[DFT (r2SCAN)] scandium niobium oxide ScNbO3 (space group Pmmn): magnetic moment = 0.00 μB per atom
[r2SCAN+rVV10] aluminum tungsten oxide AlWO5 (space group P21/c) (remark: the magnetic order is undecided): magnetic moment = 0.07 μB per atom